First-principles data

Calculations on the gas-phase dissociative electron attachment e⁻ + PtCl2(cod) → PtCl2⁻ + cod (cod: 1,5-cyclooctadiene) with ωB97M-V//ωB97X-D3(BJ) (remark: not checked against measurements; far from the other functionals) yield a thermochemical threshold at 0 K of -0.29 eV. With CCSD(T)//ωB97X-D3(BJ), we obtain for the gas-phase dissociative ionization e⁻ + Ge(allyl)Me3 → Ge(allyl)Me2 + CH3⁺ + 2 e⁻ (remark: not checked against measurements) a thermochemical threshold at 0 K of 13.26 eV. Calculations on the gas-phase dissociative ionization e⁻ + Pt(CO)3(SMe2) → Pt(CO)3⁺ + Me2S + 2 e⁻ with PBE0-D3(BJ)//ωB97X-D3(BJ) (remark: not checked against measurements) yield a thermochemical threshold at 0 K of 9.12 eV. Calculations on the gas-phase ion-pair formation e⁻ + TiF4(CO) → TiF3(CO)⁺ + F⁻ + e⁻ with CCSD(T)//ωB97X-D3(BJ) (remark: not checked against measurements) yield a thermochemical threshold at 0 K of 10.38 eV. With ωB97M-V//ωB97X-D3(BJ), we obtain for the gas-phase dissociative electron attachment e⁻ + MnCp(CO)(NH3) → Mn(CO)(NH3) + Cp⁻ (remark: not checked against measurements; a ground state's spin is unsure; spin-contaminated) a thermochemical threshold at 0 K of 1.45 eV. Calculations on the gas-phase dissociative electron attachment e⁻ + GaMe2(OAc) → GaMe(OAc) + CH3⁻ with CCSD(T)//ωB97X-D3(BJ) (remark: not checked against measurements) yield a thermochemical threshold at 0 K of 3.33 eV. With CCSD(T)//ωB97X-D3(BJ), we obtain for the gas-phase dissociative ionization e⁻ + CoCp(N2) → CoCp + N2⁺ + 2 e⁻ (remark: not checked against measurements; some of this molecule's thresholds have a large triples correction) a thermochemical threshold at 0 K of 16.63 eV. With r2SCAN-D4//ωB97X-D3(BJ), we obtain for the gas-phase ion-pair formation e⁻ + Zr(NMe2)(OH)2 → Zr(OH)2⁻ + NMe2⁺ (rearranged) + e⁻ (remark: not checked against measurements) a thermochemical threshold at 0 K of 9.45 eV. With ωB97M-V//ωB97X-D3(BJ), we obtain for the gas-phase dissociative ionization e⁻ + Re(NMe2) → Re + NMe2⁺ (rearranged) + 2 e⁻ (remark: not checked against measurements) a thermochemical threshold at 0 K of 7.93 eV. With ωB97M-V//ωB97X-D3(BJ), we obtain for the gas-phase dissociative electron attachment e⁻ + CoCp(CO)(thf) → Co(CO)(thf) + Cp⁻ (thf: tetrahydrofuran) (remark: not checked against measurements; a ground state's spin is unsure) a thermochemical threshold at 0 K of 1.27 eV. With CCSD(T)//ωB97X-D3(BJ), we obtain for the gas-phase dissociative ionization e⁻ + SnMe3(NCO) → SnMe3 + NCO⁺ + 2 e⁻ (remark: not checked against measurements) a thermochemical threshold at 0 K of 15.95 eV. Calculations on the gas-phase ion-pair formation e⁻ + ScCl2(NEt2) → ScCl2⁻ + NEt2⁺ (rearranged) + e⁻ with ωB97M-V//ωB97X-D3(BJ) (remark: not checked against measurements; unsure, as CCSD(T) disagrees) yield a thermochemical threshold at 0 K of 7.34 eV. Calculations on the electron-induced breakup of a free Nb(CF3)Cl4 molecule into structurally rearranged Nb(CF3)Cl3⁺, a neutral chlorine atom and 2 outgoing electrons with PBE0-D3(BJ)//ωB97X-D3(BJ) (remark: not checked against measurements) yield a thermochemical threshold at 0 K of 11.20 eV. Calculations on the gas-phase ion-pair formation e⁻ + YH(NMe2)2 → Y(NMe2)2⁺ + H⁻ + e⁻ with B2GP-PLYP-D3(BJ)//ωB97X-D3(BJ) (remark: not checked against measurements) yield a thermochemical threshold at 0 K of 7.62 eV. With r2SCAN-D4//ωB97X-D3(BJ), we obtain for the gas-phase dissociative electron attachment e⁻ + CoCp(CO)(CNMe) → CoCp(CO)⁻ + CNMe (CNMe: methyl isocyanide) (remark: not checked against measurements; the double hybrid and the other functionals disagree) a thermochemical threshold at 0 K of 0.82 eV. With r2SCAN-D4//ωB97X-D3(BJ), we obtain for the gas-phase dissociative ionization e⁻ + V(vinyl)4 → V(vinyl)3 + C2H3⁺ + 2 e⁻ (remark: not checked against measurements) a thermochemical threshold at 0 K of 10.97 eV. Calculations on the gas-phase dissociative ionization e⁻ + P(SiMe3)Cl2 → PCl2⁺ + SiMe3 + 2 e⁻ with ωB97M-V//ωB97X-D3(BJ) (remark: not checked against measurements) yield a thermochemical threshold at 0 K of 11.48 eV. With ωB97M-V//ωB97X-D3(BJ), we obtain for the gas-phase dissociative electron attachment e⁻ + YPhCl2 → YCl2⁻ + Ph (remark: not checked against measurements) a thermochemical threshold at 0 K of 1.91 eV. Calculations on the gas-phase dissociative electron attachment e⁻ + BCl3(NMe3) → BCl2(NMe3) + Cl⁻ with CCSD(T)//ωB97X-D3(BJ) (remark: not checked against measurements) yield a thermochemical threshold at 0 K of 1.43 eV. Calculations on the gas-phase dissociative ionization e⁻ + Sb(NMe2) → Sb + NMe2⁺ (rearranged) + 2 e⁻ with r2SCAN-D4//ωB97X-D3(BJ) (remark: not checked against measurements; a ground state's spin is unsure) yield a thermochemical threshold at 0 K of 7.77 eV. With r2SCAN-D4//ωB97X-D3(BJ), we obtain for the gas-phase dissociative electron attachment e⁻ + Si(OMe)3(dmae) → Si(OMe)2(dmae) + OCH3⁻ (dmae: 2-dimethylaminoethoxo) (remark: not checked against measurements) a thermochemical threshold at 0 K of 3.36 eV. Calculations on the gas-phase dissociative ionization e⁻ + Se(OH)(OtBu) → Se(OtBu) + OH⁺ + 2 e⁻ with CCSD(T)//ωB97X-D3(BJ) (remark: not checked against measurements) yield a thermochemical threshold at 0 K of 15.81 eV. With PBE0-D3(BJ)//ωB97X-D3(BJ), we obtain for the gas-phase dissociative ionization e⁻ + MgCp(NEt2) → MgCp + NEt2⁺ (rearranged) + 2 e⁻ (remark: not checked against measurements) a thermochemical threshold at 0 K of 8.00 eV. With ωB97M-V//ωB97X-D3(BJ), we obtain for the gas-phase dissociative ionization e⁻ + BMe2(tBu) → BMe2⁺ + tBu + 2 e⁻ (remark: not checked against measurements) a thermochemical threshold at 0 K of 9.89 eV.